Calculated properties

## Cl-covered Si(001)-2×1, band of the Ge-Cl stretch of Cl bonded to Ge (one mode per cell) at the reacting site before the step H(g) + Cl* → HCl(g) (at a surface Ge atom next to Ge), 2.4 nm² cell
rev-vdW-DF2 results
ω_harm: 386 cm⁻¹

## alpha-quartz silica, pair made of C replacing Si and Hf replacing Si, charge 0, C1 symmetry, local vibrational mode: the 4th highest of 5, in a phonon gap
r2SCAN results
remark: its lab check passed, but had no case like this; the structure may be metastable in r2SCAN
harmonic vibrational wavenumber: 933 cm⁻¹
harmonic wavenumber ν̃ with the defect's carbon-12 atom replaced by carbon-13: 919 cm⁻¹